Simulation summary

The (112̄0) facet of magnesium nitride Mg₃N₂ [R3̄c] (8.1 Å slab) was studied in DFT-HSE06, where its surface energy equals 1.65 J/m².

Within HSE12s, a (101) thin film of La₂PdGa₁₀ intermetallic (about 13 Å thick, orientation given in the ordered crystal's axes, with indium in place of the outermost gallium) is found to have a density of states within about 0.2 eV of the Fermi level of 0.267 states/eV per atom.

Within MACE-MPA-0 (machine-learned potential), the (010) facet of strontium silver oxide Sr₅AgO₆ [C2/m] (5.3 Å slab) is found to have a surface energy of 1.17 J/m².

The (110) facet of Rh₅Cu intermetallic [P4/mmm] (5.7 Å slab) was studied in DFT-PBEsol, where its work function equals 5.06 eV.

a (110)-oriented Au surface [C2/m] (9.9 Å slab) was studied in rMS-RPBEl, where its density of states within about 0.4 eV of the Fermi level equals 0.291 states/eV per atom.

Within DFT-HSE06, a neutral missing tellurium atom (4-fold site) in Sr₂Bi₂O₂Te₃ [C2/m] (27 atoms per supercell, pure elements as reference) (remark: doubtful: it includes the strain energy of another functional's geometry) is found to have a defect formation energy of 1.85 eV.

Within DFT-r2SCAN, a neutral missing barium atom in barium lanthanum tin oxide Ba₄LaSn₃O₁₂ [Im3̄m] (40 atoms per supercell, pure elements as reference) (remark: doubtful: it includes the strain energy of another functional's geometry) is found to have a defect formation energy of 9.57 eV.

BaPdZn₂ intermetallic [Cmcm] was studied in r2SCAN+SOC (remark: doubtful: it includes the strain energy of another functional's geometry), where its energy of formation equals -0.47 eV per atom.

A (100) thin film of Ta₄Mo intermetallic (~11 Å thick ({210} of the parent cubic lattice)) was studied in HISS, where its calculated band gap equals 0.00 eV.

Ruthenium substituting for cobalt (site 3 of 4) in Ir₃Co₄ intermetallic [R3m] (doped with 25% ruthenium) was studied in optB88-vdW, where its density of states within about 0.4 eV of the Fermi level equals 1.246 states/eV per atom, its spin polarisation near the Fermi level equals -18.41 %, its net spin moment of the cell equals 4.419 μB and its largest spin moment on one atom equals 1.519 μB.

AlPtNi12Cu2 [I4/mmm] was studied in DFT-PBEsol, where its volume equals 10.9 Å³ per atom.

RhAsS [P2₁3] was studied in MACE-MPA-0 (machine-learned potential), where its volume equals 16.8 Å³ per atom.

A neutral Ba vacancy in BaZn2Bi2 [I4/mmm] (25-atom cell) was studied in r2SCAN+SOC, where its density of states within about 0.4 eV of the Fermi level equals 0.292 states/eV per atom.

Within MS-B86bl, cubic Nb₃Sn is found to have a density of states within about 0.4 eV of the Fermi level of 1.127 states/eV per atom.

The (112̄0) facet of barium titanium fluoride BaTiF₆ [R3̄m] (14.8 Å slab) was studied in DFT-PBEsol, where its ionization potential equals 9.10 eV.

Within rVV10, a neutral sulfur-on-molybdenum antisite (site 2 of 3) in TiMo₃S₅Se₃ [Cm] (24-atom simulation cell) (remark: doubtful: this method may have relaxed the cell to another structure than the given one) is found to have a density of states within about 0.4 eV of the Fermi level of 0.507 states/eV per atom.